Calculated properties

rhombohedral MgO6Si2Zn [R3, #146] | rigid-ion Morse (force field) | elastic constant C44 63.71 GPa | Poisson's ratio (Hill average) 0.322 | longitudinal speed of sound in a polycrystal 8.249 km/s | transverse speed of sound in a polycrystal 4.229 km/s | elastic Debye temperature 674.0 K
trigonal Cd2IP [P3m1, #156] | DFT-PBEsol | elastic constant C44 1.67 GPa
tetragonal C2GeSi2Sn [I-4m2, #119] | MACE-MPA-0 (machine-learned potential) (remark: doubtful: it relaxed to a cell whose proportions differ from the given one's by over 8%) | elastic constant C44 58.78 GPa | Poisson's ratio (Hill average) 0.321 | Vickers hardness (empirical estimate) 7.074 GPa | longitudinal speed of sound in a polycrystal 6.104 km/s | transverse speed of sound in a polycrystal 3.135 km/s | elastic Debye temperature 416.9 K
TiHfNbC3 [P3m1] | PET-MAD-S 1.6 (machine-learned potential) | elastic constant C44 201.7 GPa
hexagonal Ag2Au3Eu [P6/mmm, #191] | MACE-MPA-0 (machine-learned potential) | elastic constant C44 24.14 GPa | highest zone-centre vibration of the computed cell 166.7 cm⁻¹ | energy of mixing from EuAu5 and EuAg5 in the P6/mmm structure -15.73 meV/atom | Poisson's ratio (Hill average) 0.343 | longitudinal speed of sound in a polycrystal 3.066 km/s | transverse speed of sound in a polycrystal 1.498 km/s
tetragonal Co3Ni [P4/mmm, #123] | MACE-MPA-0 (machine-learned potential) | elastic constant C44 142.0 GPa | Poisson's ratio (Hill average) 0.281 | longitudinal speed of sound in a polycrystal 6.326 km/s | transverse speed of sound in a polycrystal 3.491 km/s | elastic Debye temperature 521.8 K
CdZn2In2O6 [R3m] | MACE-MPA-0+D3(BJ) (machine-learned potential) | elastic constant C44 27.65 GPa | Poisson's ratio (Hill average) 0.381
rhombohedral CdPbTe2 [R-3m, #166] | DFT-PBE | elastic constant C44 19.98 GPa
trigonal AuCdSn2 [P-3m1, #164] | PET-MAD-S 1.6 (machine-learned potential) | elastic constant C44 10.07 GPa | Poisson's ratio (Hill average) 0.383 | longitudinal speed of sound in a polycrystal 2.884 km/s | transverse speed of sound in a polycrystal 1.257 km/s | elastic Debye temperature 144.3 K
rhombohedral Ge4SSnTe4 [R3m, #160] | PET-OMat-S (machine-learned potential) | elastic constant C44 22.87 GPa | Poisson's ratio (Hill average) 0.254 | longitudinal speed of sound in a polycrystal 3.066 km/s | transverse speed of sound in a polycrystal 1.761 km/s | elastic Debye temperature 192.0 K
rhombohedral HfSi2Ta [R-3m, #166] | MACE-MPA-0 (machine-learned potential) | elastic constant C44 115.8 GPa
rhombohedral InO3Sc [R-3, #148] | SevenNet-l3i5 (machine-learned potential) | elastic constant C44 66.01 GPa | Poisson's ratio (Hill average) 0.320 | longitudinal speed of sound in a polycrystal 6.721 km/s | transverse speed of sound in a polycrystal 3.457 km/s | elastic Debye temperature 495.1 K
Hf3ZrW2N6 [R3] | SevenNet-0 (machine-learned potential) | elastic constant C44 84.33 GPa | highest zone-centre vibration of the computed cell 597.5 cm⁻¹ | Poisson's ratio (Hill average) 0.314 | longitudinal speed of sound in a polycrystal 5.365 km/s | transverse speed of sound in a polycrystal 2.794 km/s | elastic Debye temperature 415.8 K
rhombohedral S2Sb2SnTe2 [R-3m, #166] | PET-OMat-S (machine-learned potential) | elastic constant C44 21.82 GPa | Poisson's ratio (Hill average) 0.355
rhombohedral Al2GaInP4 [R3m, #160] | PBE+D3(BJ) | elastic constant C44 37.58 GPa
trigonal CoMnNi [P3m1, #156] | MACE-MPA-0 (machine-learned potential) | elastic constant C44 75.25 GPa | Poisson's ratio (Hill average) 0.270 | longitudinal speed of sound in a polycrystal 5.460 km/s | transverse speed of sound in a polycrystal 3.064 km/s | elastic Debye temperature 457.2 K
trigonal CN2Ti3 [P-3m1, #164] | PET-OMAD-S (machine-learned potential) | elastic constant C44 199.0 GPa | Poisson's ratio (Hill average) 0.228 | longitudinal speed of sound in a polycrystal 9.633 km/s | transverse speed of sound in a polycrystal 5.719 km/s | elastic Debye temperature 891.2 K
SrMgScCd [P4mm] | SevenNet-l3i5 (machine-learned potential) | elastic constant C44 19.67 GPa | Poisson's ratio (Hill average) 0.319
tetragonal C5Hf2Ta3 [I4/mmm, #139] | MACE-MPA-0 (machine-learned potential) | elastic constant C44 203.2 GPa | Poisson's ratio (Hill average) 0.227 | longitudinal speed of sound in a polycrystal 6.844 km/s | transverse speed of sound in a polycrystal 4.067 km/s | elastic Debye temperature 591.6 K
trigonal Al8S3Se3Te2 [P3m1, #156] | PET-OMat-S+D3(BJ) (machine-learned potential) | elastic constant C44 7.53 GPa | highest zone-centre vibration of the computed cell 456.1 cm⁻¹
MgLaAuAl [F-43m] | DFT-PBE | elastic constant C44 18.81 GPa | Poisson's ratio (Hill average) 0.378 | longitudinal speed of sound in a polycrystal 3.482 km/s | transverse speed of sound in a polycrystal 1.542 km/s | elastic Debye temperature 181.4 K
rhombohedral BrPW [R3m, #160] | PET-OMAD-S+D3(BJ) (machine-learned potential) | elastic constant C44 24.35 GPa | Poisson's ratio (Hill average) 0.250
trigonal Ba3HfO9Ti2 [P-3m1, #164] | SevenNet-l3i5 (machine-learned potential) | elastic constant C44 93.13 GPa | Poisson's ratio (Hill average) 0.248 | longitudinal speed of sound in a polycrystal 6.536 km/s | transverse speed of sound in a polycrystal 3.781 km/s | elastic Debye temperature 522.5 K
trigonal AsBrZr [P3m1, #156] | PET-OMAD-S+D3(BJ) (machine-learned potential) | elastic constant C44 16.13 GPa | Poisson's ratio (Hill average) 0.219
rhombohedral C2Hf2N3Ti3 [R3m, #160] | PET-MAD-S 1.6 (machine-learned potential) | elastic constant C44 190.9 GPa
tetragonal CdCsN2Y [P-4m2, #115] | DFT-r2SCAN | elastic constant C44 2.19 GPa | Poisson's ratio (Hill average) 0.337
rhombohedral Al2InO6Sc [R3, #146] | DFT-PBEsol | elastic constant C44 97.72 GPa | Poisson's ratio (Hill average) 0.269 | longitudinal speed of sound in a polycrystal 7.896 km/s | transverse speed of sound in a polycrystal 4.441 km/s | elastic Debye temperature 683.1 K
Ga2AlP2Sb [P3m1] | DFT-PBEsol (remark: doubtful) | elastic constant C44 35.58 GPa | Poisson's ratio (Hill average) 0.286 | Vickers hardness (empirical estimate) 5.356 GPa | longitudinal speed of sound in a polycrystal 5.279 km/s | transverse speed of sound in a polycrystal 2.892 km/s | elastic Debye temperature 338.3 K
rhombohedral GeMgO3 [R32, #155] | rigid-ion Morse (force field) | elastic constant C44 87.85 GPa
tetragonal GeHf2O8Si [I-4, #82] | SevenNet-l3i5 (machine-learned potential) | elastic constant C44 72.48 GPa | Poisson's ratio (Hill average) 0.324 | longitudinal speed of sound in a polycrystal 6.602 km/s | transverse speed of sound in a polycrystal 3.370 km/s | elastic Debye temperature 518.1 K
rhombohedral CIn2S [R3m, #160] | DFT-PBE | elastic constant C44 19.32 GPa
hexagonal CoCu [P-6m2, #187] | MEAM (force field) | elastic constant C44 52.06 GPa